First-principles data

Crystal, Space group, Case, Method, Harmonic average of the effective mass of holes over crystal directions [m_e], Energy difference ΔE with respect to the unstrained lattice [meV/atom], avg. in-plane stress (+ = tension) [GPa], experiment
zinc-blende CdTe, F-43m, "+1% biaxial strain in the (001) plane, other dimensions held", PBEsol, 0.127, 1.770, 0.857, "unstrained CdTe (zincblende, F-43m): hole mass = 0.75 m_e"